DFT (r2SCAN) gives Nb4CN2 (space group P2/m) an energy of formation of -0.92 eV/atom.

r2SCAN with independent particles and HSE06's gap, where absorption reaches 1 per μm gives LiMg3HgAuAl2O8 (space group P2/m) a photon energy at which absorption reaches 1 per μm of 1.77 eV.